Calculated properties

crystal, system, theory, remark, result
"Si(111), with one H on each top Si atom", "etch step (*Si)3Si• + CHF3(g) → (*Si)3SiF + CHF2(g) (the dangling bond taking F from CHF3), 1.15 nm² cell", HSE06-D3(BJ)//r²SCAN+rVV10 with a CCSD(T) cluster correction, not checked against measurements, adsorption energy E_ads before reaction (negative = exothermic) -0.13 eV; E(separated products) − E(separated reactants) -0.30 eV; energy of reaction from infinitely separated reactants to surface-bound products prior to desorption -0.42 eV; desorption energy of the gas-phase product 0.12 eV
InGaZnO4 in a low-density amorphous state at 4.75 g/cm³, "In atom (neighbours O at 2.03, 2.04, 2.11 and 2.12 Å; nearest metal Ga at 3.39 Å; 3.14 Å from the defect) at interstitial H (charge 0; as H on metal; nearest metals Zn at 1.8 Å, Zn at 1.8 Å, In at 2.7 Å, Ga at 2.9 Å and In at 3.1 Å)", LAK on r²SCAN geometries, a learned potential made the glass; the structure isn't a minimum in HSE06; the isotropic part lacks core polarization; this form is never the stable one in HSE06, ¹¹⁵In isotropic hyperfine coupling constant -58.6 MHz; ¹¹⁵In HFCC (smallest-magnitude principal component) -58.0 MHz; A_mid(¹¹⁵In) (hyperfine principal value of intermediate magnitude) -58.5 MHz; principal value of A(¹¹⁵In) with the largest magnitude -59.4 MHz
bare monoclinic HfO2(-111), "ordered monolayer of the carboxylic acid C7H6O2 (R-COOH → RCOO* + H*, R = phenyl, H* on a surface anion), 4.58 molecules per nm², 2 per cell", rev-vdW-DF2, this kind of calculation missed its lab check; such changes were mostly too negative, "ΔΦ (vacuum level shift, no band bending) -2.05 eV"
low quartz (silicon(IV) oxide), "Au in an interstitial position, in its lowest form at each charge", HSE06 hybrid DFT, not checked against measurements, (2+/+) level relative to the valence band maximum 0.60 eV